Bi₂NiRhO₈ (No. 10) | r2SCAN+U | DOS(EF) (with SOC): 0.15 per eV per atom
Ba₂PdAu (No. 123) | r2SCAN meta-GGA | bare intraband plasma frequency ħω_p: 3.97 eV | smallest principal Drude plasma energy ħω_p: 3.68 eV | lowest volume plasmon energy Ep: 1.14 eV | width of the transparency window above the plasmon: 0.00 eV | solar absorptance of an opaque sample: 53 % | VLT (10 nm film): 31 %
Lu2GeO5 (Pnma) | r2SCAN meta-GGA | electron band mass: 0.42 m_0
TiNb₁₄Sn (No. 123) | r2SCAN meta-GGA | reflectance (λ = 450 nm): 54 % | reflectance (λ = 550 nm): 54 % | reflectance (λ = 633 nm): 63 % | reflectance (λ = 650 nm): 64 %
Y₆C₂OSe₃ (No. 12) | r2SCAN meta-GGA | intraband plasma frequency: 3.42 eV | root-mean-square Fermi velocity: 5.23 ×10⁵ m/s | ρλ: 22.9 ×10⁻¹⁶ Ω m² | ħω_p,min: 2.73 eV | maximum plasma frequency: 3.95 eV | resistivity–mean free path product along the best axis: 17.9 ×10⁻¹⁶ Ω m²
Zr₂ZnGa (No. 11) | r2SCAN meta-GGA | EFG tensor eigenvalue Vzz for Zn: 5.29 ×10²¹ V/m² | ηQ(Zn): 0.29 | size of the Zn NMR quadrupolar coupling CQ: 15.6 MHz | highest nuclear quadrupole resonance frequency of zinc: 4.61 MHz | EFG tensor eigenvalue Vzz for Ga: 4.24 ×10²¹ V/m² | ηQ(Ga): 0.35
ScNi₂Zn₃ (No. 191) | r2SCAN meta-GGA | wavelength of the reflectance dip: 610 nm | reflectance R(λ_dip): 47 %
RhCu₂Zn₆ (No. 12) | r2SCAN meta-GGA | width of the photon-energy range with hyperbolic dispersion: 0.00 eV | average interband contribution to Im(ε) in the 800–2500 nm range: 42
Li7PtO6 (R3) | r2SCAN meta-GGA | Pt magnetic moment: 0.31 μB
NbNi₁₄Ge (No. 123) | r2SCAN meta-GGA | magnetization M: 0.0 μB per atom
SrAg₂GeO₄ (No. 23) | r2SCAN shifted to the HSE06 gap | index of refraction for a-polarized light (589 nm): 2.11 | refractive index nb at 589 nm: 2.18 | index of refraction along c at a wavelength of 589 nm: 2.11
Sr4MgIn (C2/c) | r2SCAN meta-GGA | calculated VBM–CBM gap: 0.0 eV